{"compound": "dissociation of adsorbed Si2H6 into 2 SiH3* on Si-terminated tetragonal MoSi2(112) precovered with 6.5 Br atoms nm⁻²", "system": "lateral cell area: 1.24 nm²", "method": "harmonic transition-state theory on optB88-vdW//rev-vdW-DF2", "remark": "the same calculation in rev-vdW-DF2 missed its lab check on clean surfaces' barriers; the surface itself rearranges; the layer rearranges into a higher form than its reference, and a lower one may exist; the layer has a lower arrangement that the search missed; DFT didn't follow the whole path", "log10 of the reverse reaction rate per site in s⁻¹ at unit coverages and 300 °C": -3.1}
{"compound": "SiFI3* dissociation to SiFI2* + I* over Si-terminated HfSi(210) (lattice constants b < c < a)", "method": "harmonic transition-state theory on rev-vdW-DF2", "remark": "this method missed its lab check on barriers; it probably has a faster way to split; no saddle, as the path falls straight to the products", "log10 of the reverse reaction rate per site in s⁻¹ at unit coverages and 300 °C": 5.2, "reactive sticking coefficient at 300 °C (log10)": 0.0}
{"compound": "reaction Cu(CH3)* + H* → Cu* + CH4* on Al/Cu-terminated η2-CuAl(001) (axes b < c < a)", "method": "harmonic transition-state theory on optB88-vdW//rev-vdW-DF2", "remark": "the same calculation in rev-vdW-DF2 missed its lab check on barriers", "log10 of the reverse reaction rate per site in s⁻¹ at unit coverages and 300 °C": 2.7}
{"compound": "CH3CCHNCH3* → CH3NCHCCH2* + H*, Al/Cu-terminated θ-CuAl2(101)", "method": "harmonic transition-state theory on r2SCAN+rVV10//rev-vdW-DF2", "remark": "the same calculation in rev-vdW-DF2 missed its lab check on barriers", "log10 of the reverse reaction rate per site in s⁻¹ at unit coverages and 300 °C": 1.9}
{"compound": "reaction Ru(dmbd)(CO)3* → Ru(dmbd)(CO)2* + CO* on Ru(10-15)", "system": "dmbd: 2,3-dimethylbutadiene", "method": "harmonic transition-state theory on rev-vdW-DF2", "remark": "this method missed its lab check on barriers; a bond is so stretched that an adsorbate may be little more than its pieces; an earlier saddle may be higher; it probably has a faster way to split", "log10 of the reverse reaction rate per site in s⁻¹ at unit coverages and 300 °C": 2.1}
{"compound": "SiCl3N(CH3)2(ads) → N(CH3)2(ads) + SiCl3(ads) on NiSi(010) (Ni–Si termination, axis order b < a < c)", "method": "harmonic transition-state theory on RPBE//rev-vdW-DF2", "remark": "a lower path, on which other bonds change too, may exist; only an estimate, as no saddle converged", "log10 of the reverse reaction rate per site in s⁻¹ at unit coverages and 300 °C": 0.5, "reactive sticking coefficient at 300 °C (log10)": -16.7}
{"compound": "reaction SiH2Cl2* → SiHCl2* + H* on Si-terminated MnP-type RhSi(011) (axes b < a < c) precovered with 4.4 PF3 per nm²", "system": "lateral cell area: 1.58 nm²", "method": "harmonic transition-state theory on RPBE//rev-vdW-DF2", "log10 of the reverse reaction rate per site in s⁻¹ at unit coverages and 300 °C": 11.4, "log10 γ (reaction probability per gas-phase collision with the surface, no blocking by the layer, 300 °C)": -19.5}
{"compound": "reaction Al(CH3CH(CH2)CH3)2* → Al(CH3CH(CH2)CH3)* + CH3CH(CH2)CH3* on Al-terminated D023-ZrAl3(110)", "method": "harmonic transition-state theory on r2SCAN+rVV10//rev-vdW-DF2", "remark": "the same calculation in rev-vdW-DF2 missed its lab check on barriers; no saddle, as the path falls straight to the products", "log10 of the reverse reaction rate per site in s⁻¹ at unit coverages and 300 °C": 12.1}
{"compound": "the reaction Co(CH2CCH2)(CO)* → Co(CO)* + CH2CCH2* on Co(0001)", "method": "harmonic transition-state theory on optB88-vdW//rev-vdW-DF2", "remark": "the same calculation in rev-vdW-DF2 missed its lab check on barriers; a ligand is bound by another atom than usual; the program warned about an electronic state; the saddle has no imaginary mode on a rigid slab", "log10 of the reverse reaction rate per site in s⁻¹ at unit coverages and 300 °C": 12.2}
{"compound": "Al(CH3CH(CH2)CH3)2(EtCp)(a) → Al(CH3CH(CH2)CH3)(EtCp)(a) + CH3CH(CH2)CH3(a) on aluminum-terminated NiAl(100)", "method": "harmonic transition-state theory on r2SCAN+rVV10//rev-vdW-DF2", "remark": "the same calculation in rev-vdW-DF2 missed its lab check on barriers; an adsorbate's ring lies on the surface, and has nearly left its metal; no saddle was found on the path", "log10 of the reverse reaction rate per site in s⁻¹ at unit coverages and 300 °C": 7.2}
{"compound": "*Si3H8 decomposition to *SiH3SiH2 + *SiH3 over the Si-terminated (111) facet of NiSi2 already covered by 15.6 Ni adatoms per nm²", "system": "lateral cell area: 1.15 nm²", "method": "harmonic transition-state theory on optB88-vdW//rev-vdW-DF2", "remark": "the same calculation in rev-vdW-DF2 missed its lab check on clean surfaces' barriers; the barrier may be far too high, as the path may not begin at the reactant's lowest pose; the saddle is mainly another motion than the bond's breaking", "log10 of the reverse reaction rate per site in s⁻¹ at unit coverages and 300 °C": 0.0, "reactive sticking coefficient at 300 °C (log10)": 0.0}
{"compound": "bond cleavage in MoI4* yielding MoI3* and I* on the Mo/N-terminated (001) facet of β-phase Mo2N", "method": "harmonic transition-state theory on r2SCAN+rVV10//rev-vdW-DF2", "remark": "the same calculation in rev-vdW-DF2 missed its lab check on barriers; the program warned about an electronic state; it probably has a faster way to split; no saddle, as the path falls straight to the products; a reactant or product has no intact minimum; further bonds break past the saddle", "log10 of the reverse reaction rate per site in s⁻¹ at unit coverages and 300 °C": 10.5}
{"compound": "reaction MoH2Cp2* → MoH2(Cp)* + (Cp)* on Mo(111)", "method": "harmonic transition-state theory on RPBE//rev-vdW-DF2", "remark": "the barrier may be far too high, as the path may not begin at the reactant's lowest pose; it probably has a faster way to split; no saddle, as the path falls straight to the products", "log10 of the reverse reaction rate per site in s⁻¹ at unit coverages and 300 °C": -6.3, "reactive sticking coefficient at 300 °C (log10)": 0.0}
{"compound": "Langmuir–Hinshelwood step Al(CH3)3* + WO2Cl2* → Al(CH3)3Cl* + WO2Cl* on W(110)", "method": "harmonic transition-state theory on r2SCAN+rVV10//rev-vdW-DF2", "remark": "the same calculation in rev-vdW-DF2 missed its lab check on barriers; a bond is so stretched that an adsorbate may be little more than its pieces; close to its periodic image, so may depend on the cell's size; only an estimate, as no saddle converged; further bonds break past the saddle", "log10 of the reverse reaction rate per site in s⁻¹ at unit coverages and 300 °C": -10.3}
{"compound": "SiHCl3* scission to SiHCl2* + Cl* over Ni-terminated δ-phase Ni2Si (100) (lattice axes b < a < c) carrying 2.9 preadsorbed CH2CHCH2 per nm²", "system": "lateral cell area: 1.05 nm²", "method": "harmonic transition-state theory on rev-vdW-DF2", "remark": "this method missed its lab check on clean surfaces' barriers; the barrier may be too high, as the path starts above the reactants' lowest state; the layer rearranges into a higher form than its reference, and a lower one may exist", "log10 of the reverse reaction rate per site in s⁻¹ at unit coverages and 300 °C": 3.6, "log10 γ (reaction probability per gas-phase collision with the surface, no blocking by the layer, 300 °C)": -2.3}
{"compound": "elementary step Ru(cyclo[CH2CHCHCHCHCH])* → Ru* + cyclo[CH2CHCHCHCHCH]* over RuAl(110) with mixed Al/Ru termination", "method": "harmonic transition-state theory on RPBE//rev-vdW-DF2", "remark": "DFT didn't follow the whole path; further bonds break past the saddle", "log10 of the reverse reaction rate per site in s⁻¹ at unit coverages and 300 °C": 5.2}
{"compound": "cleavage of Si3H8* into SiH3SiH2SiH2* + H* on a Mo3Si(110) slab terminated by Si and pre-covered by 3.0 CO per nm²", "system": "lateral cell area: 1.35 nm²", "method": "harmonic transition-state theory on RPBE//rev-vdW-DF2", "log10 of the reverse reaction rate per site in s⁻¹ at unit coverages and 300 °C": 11.8, "log10 γ (reaction probability per gas-phase collision with the surface, no blocking by the layer, 300 °C)": -0.3}
{"compound": "SiH4(ads) → SiH3(ads) + H(ads) on CoSi2(110) with mixed Co/Si termination", "method": "harmonic transition-state theory on RPBE//rev-vdW-DF2", "remark": "it probably has a faster way to split; no saddle, as the path falls straight to the products; a reactant or product has no intact minimum", "log10 of the reverse reaction rate per site in s⁻¹ at unit coverages and 300 °C": 8.2}
{"compound": "Langmuir–Hinshelwood step H* + Ti(CH3)Cl3* → Ti(CH3)Cl2* + HCl* over silicon-terminated C49-TiSi2(021) (a < c < b cell)", "method": "harmonic transition-state theory on RPBE//rev-vdW-DF2", "remark": "the surface itself rearranges; only an estimate, as no saddle converged", "log10 of the reverse reaction rate per site in s⁻¹ at unit coverages and 300 °C": 8.2}
{"compound": "reaction HCOOH* → HCO* + OH* on Rh(111) precovered with 1.9 (MeCp) per nm²", "system": "lateral cell area: 1.57 nm²", "method": "harmonic transition-state theory on RPBE//rev-vdW-DF2", "log10 of the reverse reaction rate per site in s⁻¹ at unit coverages and 300 °C": 8.7}
{"compound": "cleavage of SiH2I2* into SiHI2* + H* on a TaSi2(10-12) slab terminated by Si and pre-covered by 7.9 CH3O per nm²", "system": "lateral cell area: 1.53 nm²", "method": "harmonic transition-state theory on RPBE//rev-vdW-DF2", "remark": "the surface itself rearranges; the layer rearranges into a lower form than its reference; the layer has a lower arrangement that the search missed; counts from the reactant's rearranged layer; the top may be too high, as its layer is in a higher form than the reactant's; the search may have missed a lower arrangement of the layer; may include a further rebuilding of the surface", "log10 of the reverse reaction rate per site in s⁻¹ at unit coverages and 300 °C": 1.7}
{"compound": "the reaction SiH3CH3* → CH3* + SiH3* on Si-terminated NbSi2(10-12) precovered with 16.9 Nb per nm²", "system": "1.53 nm² cell", "method": "harmonic transition-state theory on RPBE//rev-vdW-DF2", "remark": "the surface itself rearranges; the layer rearranges into a lower form than its reference; an adsorbed state may be short-lived; the layer is metastable; only an estimate, as no saddle converged; may be too fast, as any rise to the separated fragments isn't counted", "log10 of the reverse reaction rate per site in s⁻¹ at unit coverages and 300 °C": 5.4}
{"compound": "Ta(CH3)2(NH2)Cl2* dissociation into Ta(CH3)2Cl2* + NH2* on the nitrogen-terminated (10-11) surface of ε-TaN", "method": "harmonic transition-state theory on RPBE//rev-vdW-DF2", "log10 of the reverse reaction rate per site in s⁻¹ at unit coverages and 300 °C": 4.5}
{"compound": "H2* + Cl* → HCl* + H* at the (110) facet of RhAl terminated by both Al and Rh, with 6.9 Cl per nm² already preadsorbed", "system": "lateral cell area: 1.01 nm²", "method": "harmonic transition-state theory on RPBE//rev-vdW-DF2", "remark": "an adsorbed state may be short-lived", "log10 of the reverse reaction rate per site in s⁻¹ at unit coverages and 300 °C": 8.8}
{"compound": "reaction NiCp2* → Ni(cyclo[CCHCHCHCH])(Cp)* + H* on Ni(111)", "method": "harmonic transition-state theory on optB88-vdW//rev-vdW-DF2", "remark": "the same calculation in rev-vdW-DF2 missed its lab check on barriers; an adsorbate's ring lies on the surface, and has nearly left its metal", "log10 of the reverse reaction rate per site in s⁻¹ at unit coverages and 300 °C": -9.4}
{"compound": "reaction Al(CH3CH(CH2)CH3)(EtCp)* → Al(CH3CH(CH2)CH3)* + (EtCp)* on Al-terminated Ni2Al3(10-11)", "method": "harmonic transition-state theory on rev-vdW-DF2", "remark": "this method missed its lab check on barriers; no saddle, as the path falls straight to the products", "log10 of the reverse reaction rate per site in s⁻¹ at unit coverages and 300 °C": 4.2}
{"compound": "H transfer from adsorbed HCOOH to the surface, leaving adsorbed COOH, on Ir(111) already bearing 1.9 MeCp ligands per square nanometer", "system": "lateral cell area: 1.61 nm²", "method": "harmonic transition-state theory on RPBE//rev-vdW-DF2", "log10 of the reverse reaction rate per site in s⁻¹ at unit coverages and 300 °C": 1.6}
{"compound": "SiBrI* dissociation into SiBr* + I* on ScSi(010) (Sc/Si termination, c < a < b setting)", "method": "harmonic transition-state theory on rev-vdW-DF2", "remark": "this method missed its lab check on barriers; an adsorbate has partly split; no saddle was found on the path; further bonds break past the saddle", "log10 of the reverse reaction rate per site in s⁻¹ at unit coverages and 300 °C": -2.4}
{"compound": "the reaction hfac* + H2O2* → Hhfac* + OOH* on Cu(111)", "system": "Hhfac: hexafluoroacetylacetone (enol), hfac: hexafluoroacetylacetonate", "method": "harmonic transition-state theory on r2SCAN+rVV10//rev-vdW-DF2", "remark": "the same calculation in rev-vdW-DF2 missed its lab check on barriers", "log10 of the reverse reaction rate per site in s⁻¹ at unit coverages and 300 °C": 13.1}
{"compound": "H loss from adsorbed SiH3Cl to give SiH2Cl* and H* on the Co/Si termination of CoSi(100) after preadsorption of 3.4 CH2CHCH2/nm²", "system": "lateral cell area: 1.17 nm²", "method": "harmonic transition-state theory on rev-vdW-DF2", "remark": "this method missed its lab check on clean surfaces' barriers; the layer rearranges into a higher form than its reference, and a lower one may exist", "log10 of the reverse reaction rate per site in s⁻¹ at unit coverages and 300 °C": 7.2, "log10 γ (reaction probability per gas-phase collision with the surface, no blocking by the layer, 300 °C)": 0.0}